When B2 Ni5 Si1 Zn2 (P4/mbm, No. 127) is calculated with r2SCAN meta-GGA, the V/N is 10.2 Å³/atom.